First-principles data

hcp copper, substitutional Zn atom (Zn_Cu), under -1.2% of biaxial strain in the (0001) plane, 6.25% Zn / DFT-PBEsol / density of electronic states g(E) within roughly 0.4 eV on either side of the Fermi level 0.311 states/eV per atom
super-Cmcm indium antimonide, neutral vacancy on the In sublattice (V_In) (site 2 of 2), 24-atom cell / BLYP / density of electronic states g(E) within roughly 0.4 eV on either side of the Fermi level 0.408 states/eV per atom
Co₂AsSb (space group No. 8) / DFT-PBEsol / density of electronic states g(E) within roughly 0.4 eV on either side of the Fermi level 0.644 states/eV per atom
zinc nickel oxide ZnNi₂O₄ (space group No. 88) / DFT-PBEsol / density of electronic states g(E) within roughly 0.4 eV on either side of the Fermi level 0.532 states/eV per atom / spin polarization near EF 80.95 % / maximum site-projected spin moment 0.747 Bohr magnetons
Hf₂Zr₂C₃N (space group No. 166), neutral C self-interstitial (Cᵢ), 32-atom cell / DFT-PBEsol / density of electronic states g(E) within roughly 0.4 eV on either side of the Fermi level 0.211 states/eV per atom
Nb₂CN (space group No. 6), C-site B (B_C) (site 1 of 4), 25% B / r2SCAN+rVV10 / density of electronic states g(E) within roughly 0.4 eV on either side of the Fermi level 0.327 states/eV per atom
intermetallic YNiAl (space group No. 157), Ni-site Cu (Cu_Ni) (9-fold site), 1 in 9 / DFT-PBEsol / density of electronic states g(E) within roughly 0.4 eV on either side of the Fermi level 0.709 states/eV per atom
RuIrO4 (space group Cmmm), N substituting for O (next to 2 Ir and 1 Ru), under -1.5% of biaxial strain in the (100) plane ({110} on the underlying tetragonal axes), 1 in 16 / DFT-PBEsol / density of electronic states g(E) within roughly 0.4 eV on either side of the Fermi level 0.481 states/eV per atom
intermetallic MoCoAl₁₀ (space group No. 148) / LDA (VWN) / density of electronic states g(E) within roughly 0.4 eV on either side of the Fermi level 0.490 states/eV per atom
PtPdGeSi (space group No. 26), neutral vacancy on the Pd sublattice (V_Pd), 32-atom cell / DFT-PBEsol / density of electronic states g(E) within roughly 0.4 eV on either side of the Fermi level 0.276 states/eV per atom
Ti₂Ni₂SiGe (space group No. 31) / RPBE / density of electronic states g(E) within roughly 0.4 eV on either side of the Fermi level 0.560 states/eV per atom
cubic scandium nitride / DFT (LDA) / density of electronic states g(E) within roughly 0.4 eV on either side of the Fermi level 0.041 states/eV per atom
V₅B₂Si T2 phase / rSCAN / density of electronic states g(E) within roughly 0.4 eV on either side of the Fermi level 0.437 states/eV per atom
intermetallic BaAl₂ (space group No. 227), neutral interstitial C (Cᵢ), 24-atom cell / DFT-r2SCAN / density of electronic states g(E) within roughly 0.4 eV on either side of the Fermi level 0.403 states/eV per atom
zirconium hafnium nitride ZrHf₅N₆ (space group No. 12) / DFT-PBE / density of electronic states g(E) within roughly 0.4 eV on either side of the Fermi level 0.294 states/eV per atom
FeI2 (space group P-3m1), Ag substituting for Fe, 11.1% Ag / DFT (LDA) / density of electronic states g(E) within roughly 0.4 eV on either side of the Fermi level 1.121 states/eV per atom / spin polarization near EF -66.42 % / net magnetic moment of the simulation cell (spin only) 32.91 Bohr magnetons / maximum site-projected spin moment 3.450 Bohr magnetons
HfZrSe₂Te₂ (space group No. 156), Se-site I (I_Se) (next to 3 Hf), 1 in 8 / PBE+D3(BJ) (remark: doubtful) / density of electronic states g(E) within roughly 0.4 eV on either side of the Fermi level 0.279 states/eV per atom
hexagonal Laves phase CaMg₂, neutral Mg antisite on the Ca site (Mg_Ca), 36-atom cell / r2SCAN+D4 / density of electronic states g(E) within roughly 0.4 eV on either side of the Fermi level 0.586 states/eV per atom
TiPtSe₂Te₂ (space group No. 6), Se-site P (P_Se) (next to 1 Pt and 2 Ti), 1 in 8 / r2SCAN+D3(BJ) / density of electronic states g(E) within roughly 0.4 eV on either side of the Fermi level 0.228 states/eV per atom
NbGe2 (space group P3212) / DFT-r2SCAN (remark: doubtful: the average over energy may be far from the value at the Fermi level itself, and can even change the other way) / density of electronic states g(E) within roughly 0.4 eV on either side of the Fermi level 0.341 states/eV per atom
lead cadmium telluride PbCdTe₂ (space group No. 166) / DFT (LDA) (remark: doubtful) / density of electronic states g(E) within roughly 0.4 eV on either side of the Fermi level 0.161 states/eV per atom
intermetallic AuAg₂ (space group No. 8), neutral vacancy on the Au sublattice (V_Au) (site 2 of 4), 36-atom cell / DFT-PBEsol (remark: doubtful) / density of electronic states g(E) within roughly 0.4 eV on either side of the Fermi level 0.254 states/eV per atom
zirconium titanium nitride Zr₃TiN₂ (space group No. 38) / DFT-PBE / density of electronic states g(E) within roughly 0.4 eV on either side of the Fermi level 0.540 states/eV per atom
tungsten ruthenium oxide WRu₃O₈ (space group No. 10) / DFT-PBEsol / density of electronic states g(E) within roughly 0.4 eV on either side of the Fermi level 0.639 states/eV per atom